Simulation summary

[r2SCAN+rVV10] Ni5PtTe12 (space group C2/m): Te 5p electron count per atom (filled states) = 4.2, mean energy of the filled tellurium 5p states measured from the Fermi level = -3.59 eV
[r²SCAN] Zr3RhPt2Zn3 (space group P-62m, no. 189): Zr 4d electron count per atom (filled states) = 3.2, mean energy of the filled zirconium 4d states measured from the Fermi level = -2.56 eV, Rh 4d electron count per atom (filled states) = 8.6, mean energy of the filled rhodium 4d states measured from the Fermi level = -2.60 eV, Pt 5d electron count per atom (filled states) = 8.9, mean energy of the filled platinum 5d states measured from the Fermi level = -4.09 eV
[r²SCAN] Sr3CrN4 (space group Pbca): Cr 3d electron count per atom (filled states) = 4.2, DOS-weighted average of E − E_VBM over occupied Cr 3d states = -3.06 eV, N 2p electron count per atom (filled states) = 4.4, DOS-weighted average of E − E_VBM over occupied N 2p states = -1.80 eV
[r2SCAN+rVV10] K2RaBr6 (space group P-1, no. 2): K 3p electron count per atom (filled states) = 6.0, DOS-weighted average of E − E_VBM over occupied K 3p states = -12.04 eV, Br 4p electron count per atom (filled states) = 5.5, DOS-weighted average of E − E_VBM over occupied Br 4p states = -1.30 eV
[r²SCAN] Zr5Ga (space group P-62m, no. 189): Zr 4d electron count per atom (filled states) = 3.1, mean energy of the filled zirconium 4d states measured from the Fermi level = -1.50 eV, Ga 4s electron count per atom (filled states) = 1.2, mean energy of the filled gallium 4s states measured from the Fermi level = -6.66 eV, Ga 4p electron count per atom (filled states) = 2.4, mean energy of the filled gallium 4p states measured from the Fermi level = -2.39 eV
[r²SCAN] Pd8InSb2 (space group Cm, no. 8): Sb 5s electron count per atom (filled states) = 1.5, mean energy of the filled antimony 5s states measured from the Fermi level = -10.43 eV, Sb 5p electron count per atom (filled states) = 3.2, mean energy of the filled antimony 5p states measured from the Fermi level = -4.48 eV
[r²SCAN] double perovskite Ba2CaTeO6: Ba 5p electron count per atom (filled states) = 5.9, DOS-weighted average of E − E_VBM over occupied Ba 5p states = -10.65 eV, Te 5s electron count per atom (filled states) = 0.6, DOS-weighted average of E − E_VBM over occupied Te 5s states = -8.61 eV, Te 5p electron count per atom (filled states) = 1.2, DOS-weighted average of E − E_VBM over occupied Te 5p states = -4.73 eV
[r²SCAN] Zr2V3Pt (space group P63/mmc, no. 194): Zr 4d electron count per atom (filled states) = 3.1, mean energy of the filled zirconium 4d states measured from the Fermi level = -1.65 eV, V 3d electron count per atom (filled states) = 3.9, mean energy of the filled vanadium 3d states measured from the Fermi level = -1.27 eV, Pt 5d electron count per atom (filled states) = 8.8, mean energy of the filled platinum 5d states measured from the Fermi level = -4.39 eV
[r2SCAN+rVV10] In2TaNb2S6 (space group R32, no. 155): In 5s electron count per atom (filled states) = 1.6, mean energy of the filled indium 5s states measured from the Fermi level = -3.74 eV, In 5p electron count per atom (filled states) = 1.2, Ta 5d electron count per atom (filled states) = 3.9, Nb 4d electron count per atom (filled states) = 4.2, S 3p electron count per atom (filled states) = 4.4
[r²SCAN] CaCo2SbN (space group Cmcm): N 2p electron count per atom (filled states) = 4.4, mean energy of the filled nitrogen 2p states measured from the Fermi level = -4.82 eV
[r²SCAN] WRu5Ga4 (space group P4/mmm, no. 123): Ga 4p electron count per atom (filled states) = 2.0, mean energy of the filled gallium 4p states measured from the Fermi level = -4.09 eV
[r²SCAN] HfZn8 (space group I4/mmm): Hf 5d electron count per atom (filled states) = 4.2, mean energy of the filled hafnium 5d states measured from the Fermi level = -2.30 eV, Zn 3d electron count per atom (filled states) = 10, mean energy of the filled zinc 3d states measured from the Fermi level = -7.85 eV